We ran PBE0-D3(BJ)//ωB97X-D3(BJ) on the gas-phase ion-pair formation e⁻ + MnCp(CO)2(NH3) → Mn(CO)2(NH3)⁺ + Cp⁻ + e⁻ (remark: not checked against measurements) and found that its thermochemical onset at 0 K is 7.46 eV.
When interstitial Sb in BN (space group F-43m) (in the lowest form on its migration path) is calculated with DFT (PBEsol) (remark: a rival form or path lies close; not checked against measurements), the minimum principal component of the elastic dipole tensor, charge state -1, Fermi level at the valence band maximum (positive for expansion) is 46.8 eV, the median eigenvalue of Pij for q = -1 and EF = Ev (positive = lattice expansion) is 65.6 eV and the highest elastic dipole principal value for the defect with charge -1, Fermi level at the top of the valence band (expansion positive) is 96.5 eV.
When an In atom (with a share of the trapped electrons; neighbours O at 2.14, 2.31, 2.31 and 2.45 Å; nearest metal In at 2.91 Å; 4.28 Å from the defect) at interstitial H (charge -1; as a hydroxyl; nearest metals Ga at 2.7 Å, Ga at 2.7 Å, In at 2.8 Å, In at 2.8 Å and Ga at 3.2 Å) in amorphous In-Ga oxide (In:Ga = 3:1) is calculated with r2SCAN meta-GGA (remark: not checked against measurements; a learned potential made the glass; metals trap two of the electrons, and in HSE06 such forms are almost never as stable as charge +1; includes a lasting rearrangement of the glass; without the cell's charged background, about 0.2 eV higher per unit of positive charge; with the core hole its sign may differ), the In 1s binding energy shift in the initial-state approximation, relative to the In mean in the pristine film is 0.38 eV and the defect-induced initial-state shift in the In 1s binding energy of the same atom is 0.30 eV.
We ran DFT (PBEsol) on amorphous solid Ta45Al30N25 (generated by melt quenching) (remark: a learned potential made the glass) and found that its N(EF) is 0.43 states/(eV atom).
We ran r2SCAN with half a core hole on an O atom (neighbours Ga at 1.87 Å (which has 5 O), Zn at 1.90 Å (4 O), In at 2.05 Å (6 O)) in amorphous InGaZnO4 (cooled at 270 K/ps) (defect-free, quenched sample 5, rearranged to a lower form, 1 eV broadening, energy scale calibrated to ZnO's measured peak) (remark: such values missed their lab check; a learned potential made the glass) and found that its X-ray absorption onset E_onset at the O K edge (0.25 Mb criterion) is 532.50 eV, its normalized first moment of the O K-edge XAS spectrum over 528–548 eV is 538.99 eV, its location of the 1st of 3 maxima in the O K-edge absorption cross-section is 535.0 eV, its absorption peak position E_peak at the O K edge (peak 2 of 3) is 538.1 eV and its energy position of peak 3 of 3 in the O K-edge absorption spectrum is 541.4 eV.
When an Ir-on-Al substitution in wurtzite AlN (space group P63mc) (M_tot = 2 μ_B at q = -2, M_tot = 1 μ_B at q = -3, metastable state at q = -3) is calculated with r2SCAN meta-GGA, the ΔQ (-2/-3) is 3.63 amu^½ Å and the maximum displacement of any atom between the q = -2 and q = -3 geometries is 0.23 angstrom.
When an Al–S defect pair (Al_Hf–S_O) in monoclinic HfO2 (charge 0, spin 1/2, on the O site with 3 Hf at a mean 2.08 Å, about C1 symmetry, nucleus: Al with 4 O at 1.76 to 2.09 Å and 1 S at 2.25 Å, part of the defect, 2.25 Å from the atom with the most spin) is calculated with PBEsol on HSE06 geometries (remark: this charge is never the stable one; the isotropic part lacks core polarization), the isotropic hyperfine parameter a for ²⁷Al is -8.36 MHz and the ²⁷Al dipolar hyperfine coupling b (A∥ = a_iso + 2b) is 0.68 MHz.
We ran LAK on r2SCAN geometries on a Zn atom (bonded to 4 O at 1.94 to 2.04 Å) in non-crystalline In–Ga–Zn oxide with [In]:[Ga]:[Zn] = 1:3:6 (defect-free quenched configuration #5) (remark: such values missed their lab check; a learned potential made the glass; the sign means little, as η is near 1) and found that its ⁶⁷Zn quadrupolar coupling constant C_Q is -18.1 MHz.
We ran HSE06 + one-dimensional multiphonon theory on Sr on Zr's site in monoclinic ZrO2 (space group P21/c) (net spin 2 μB at charge +2 and 1 μB at charge +1, in a metastable form at charge +1) (remark: the same atoms are lower as another defect; the host also self-traps holes; from an extrapolated curve; such values missed their lab check badly, and real capture can be far faster) and found that its direct multiphonon hole capture cross-section at 300 K, charge state +1 is 2.4e-18 cm², its direct multiphonon hole capture cross-section at 150 K, charge state +1 is 6.6e-20 cm², its direct multiphonon hole capture cross-section at 450 K, charge state +1 is 1.4e-17 cm², its hole capture coefficient Cp at 300 K by direct multiphonon capture, initial charge state +1 is 1.5e-11 cm³/s and its thermal activation energy of σp near 300 K, hole capture by the defect in charge state +1 is 0.13 eV.
We ran B3LYP-D4/C-PCM on aqueous HF-mediated cleavage of B-O in [B(OH)3-OSiH3]⁻, a cluster mimicking borosilicate glass (dissociative reaction path, 1 M etchant, 3 added explicit waters) (remark: this method missed its lab check) and found that its Gibbs free energy rise ΔG (25 °C, between the two barrier-defining points of ωB97M-V) is 38.8 kJ/mol.
When a Si dangling bond (backed by two Si and one Ge, a model of the Pb1 centre) near the interface of SiO2 on Si0.5Ge0.5(001) strained to Si (1.0 Å into the Si0.5Ge0.5 from interface 1, total charge 0, reaction: Si• + HCl → Si-Cl + H) is calculated with HISS (remark: one path at one site in one model; not checked against measurements), the energy of reaction (final minus initial state) is 1.23 eV.
We ran PBEsol ΔSCF on r2SCAN+rVV10 geometries on a surface Cu atom (bonded to O, and to N of the adsorbate; 0.3 Å below the adsorbate-free surface's top heavy atom) beside reacted SiH2(NHtBu)2 (split into C8H21N2Si (on Cu and O) and OH (with O from the slab, with no bond to the surface)) on pristine Cu2O (111) facet (adsorption density 0.81 nm⁻²) (remark: its lab check passed, but had no case like this; another termination may be more stable; the surface is metastable, as it has a lower form; includes a rearrangement of the slab; its calibration, in a metal, may not carry over; other products may be lower; less sure for a transition metal in a compound) and found that its BE(Cu 2p3/2) relative to E_vac of the surface prior to adsorption (single-line experimental calibration) is 937.63 eV.
When an N atom (bonded to 2 C and Zr, and to Cu of the surface; one of 2 alike) of intact adsorbed Zr(NEtMe)4 on pristine Cu(111) (adsorption density 0.67 nm⁻²) is calculated with RPBE ΔSCF on r2SCAN+rVV10 geometries (remark: not checked against measurements), the core-level N 1s binding-energy shift (relative to N bonded to 2 C and Zr in gaseous Zr(NEtMe)4, after adding the adsorbate-free surface's work function) is 0.10 eV.
We ran HSE06 on r2SCAN geometries on a Zn atom (bonded to 4 O; 3.61 Å from the defect) at an O vacancy (charge 0; the missing O was bonded to 4 Zn; nearest metals Zn at 1.5 Å, Zn at 1.8 Å, Zn at 1.9 Å, Zn at 2.5 Å and Zn at 3.3 Å) in Ga-Zn-O in the amorphous phase (Ga:Zn at. ratio 1:5) (remark: such values missed their lab check; a learned potential made the glass) and found that its ⁶⁷Zn quadrupolar coupling constant C_Q is -11.0 MHz.
When Au diffusion by exchange with a vacancy in TiTaN2 (space group I41/amd) (ordered compound, not a random alloy, X_N–V_N pair (X = migrating atom)) is calculated with PBEsol on r2SCAN geometries (remark: not checked against measurements), the solute–vacancy binding enthalpy at 0 K (positive when the pair is bound) is 0.72 eV.
When V_O near the Al2SiO5/GaN(0001) interface (3.0 Å into the amorphous Al2SiO5 from interface 1, the Ga face, (0001), of GaN against Al2SiO5, total charge +1, reaction: H in the O vacancy → the vacancy + H on a nearby anion) is calculated with r2SCAN + harmonic transition-state theory (remark: one path at one site in one model; only H's modes are counted; no tunnelling; not checked against measurements), the factor by which the forward reaction is faster with hydrogen than with deuterium at 125 °C is 1.9 and the factor by which the forward reaction is faster with hydrogen than with deuterium at 400 °C is 1.6.
We ran LAK on r2SCAN geometries on an O atom (neighbours Zn at 1.98 Å (which has 4 O), Ga at 2.05 Å (4 O), In at 2.12 Å (6 O), Zn at 2.13 Å (5 O); 2.41 Å from the defect) at interstitial H (charge -1; as H on metal; nearest metals Ga at 1.6 Å, In at 1.9 Å, Zn at 2.7 Å, Zn at 3.0 Å and Ga at 3.2 Å) in non-crystalline In–Ga–Zn oxide with [In]:[Ga]:[Zn] = 2:1:3 (remark: such values missed their lab check; a learned potential made the glass; usually not the lowest form at this charge) and found that its ¹⁷O C_Q is 3.81 MHz and its asymmetry parameter η of the electric field gradient tensor is 0.27.
When phosphorus on a rhodium site at a coherent twin boundary (CTB) on (111) in Rh (space group Fm-3m) is calculated with r2SCAN meta-GGA, the net atomic charge of P from Bader analysis, site nearest the fault plane is -0.09 e, the QTAIM charge of P at a site remote from the fault is -0.08 e and the ΔV_rel at a site remote from the fault plane is -1.4 Å3.
We ran HSE06 (partly with r2SCAN force constants) + T-matrix on Er on a lattice site in diamond cubic Si (space group Fd-3m) (charge state -1, Er relaxed off-center) (remark: not checked against measurements; from a small supercell, whose images affect the defect strongly; rough, as an atom is too loosely held to be harmonic) and found that its lowest resonant phonon-scattering frequency, sharp or broad, from the scattering phase shifts is 1.0 THz.
We ran RPBE//r2SCAN+rVV10 on the reaction BCl2* → BCl* + Cl* (decomposition of an adsorbed fragment; the group's Cl moves to a surface Ge atom that is three or more bonds from its site, and its B atom bonds to a surface Ge atom that is bonded to its site) at neighbouring atoms of two dimers in one row (Ge-BCl2 and Ge-Cl) on otherwise clean Ge(001)-2×1 (2.56 nm² cell) (remark: r2SCAN+rVV10 missed its lab check on barriers) and found that its activation energy barrier (Ea) is 1.08 eV.
We ran LAK on r2SCAN geometries on an O atom (bonded to 3 In and 1 Zn; 2.69 Å from the defect) at an O vacancy with one H 2.8 Å away (charge -1; as H on metal; the missing O was bonded to 3 In; the metals nearest to the vacant site are In at 1.4 Å, Zn at 2.0 Å, Zn at 2.4 Å, In at 2.5 Å and Zn at 3.2 Å) in In-Zn-O in the amorphous phase (In:Zn at. ratio 2:1) (remark: such values missed their lab check; a learned potential made the glass; the structure isn't a minimum in HSE06; it may ionize in a larger cell; metals trap two of the electrons, and in HSE06 such forms are almost never as stable as charge +1; the sign means little, as η is near 1) and found that its ¹⁷O C_Q is -2.75 MHz.
When the gas-phase insertion MoH2(EtCp)2 + SiH2 → MoH(EtCp)2(SiH3) is calculated with ωB97M-V//ωB97X-D3(BJ) (remark: this method missed its lab check on transition metals' reaction enthalpies), the molar reaction enthalpy ΔrH at T = 298 K is -267.4 kJ/mol, the molar Gibbs energy change on reaction at 100 °C and a pressure of 1 bar is -203.3 kJ/mol, the molar Gibbs energy change on reaction at 200 °C and a pressure of 1 bar is -186.1 kJ/mol, the molar Gibbs energy change on reaction at 300 °C and a pressure of 1 bar is -168.9 kJ/mol and the molar Gibbs energy change on reaction at 400 °C and a pressure of 1 bar is -151.9 kJ/mol.
When an intermediate of the gas-phase silylation Ir(acac)(CO)2 + Si2Cl6 → Ir(SiCl3)(CO)2 + SiCl3OC(CH3)(CHC(CH3)(O)) (singlet, whose only reacting bonds are the old Ir-O and the new Ir-Si, off the path; acac: acetylacetonate) is calculated with ωB97X-D3(BJ), the silicon–oxygen distance for the bond that the reaction forms is 2.98 angstrom and the Mayer bond order (MBO) of the Si–O bond created during the reaction is 0.05.
When a Co-on-Hf substitution in zircon-type HfSiO4 (charge +1, spin 3, about C1 symmetry, nucleus: O with 1 Si at 1.63 Å, 1 Co at 1.97 Å and 1 Hf at 2.25 Å, 1.97 Å from the atom with the most spin) is calculated with r2SCAN on HSE06 geometries (remark: a lower, rearranged state exists; the ground state is unsure; the sign means little, as η is near 1), the ¹⁷O quadrupolar coupling constant CQ is -2.72 MHz.